Task: estimate the r²SCAN result for SrLiP (No. 194).
Answer: net moment 0.00 μB/atom

Q: What does r2SCAN+rVV10 give for TaBaS3 (No. 194)?
A: The net moment is 0.00 μB/atom.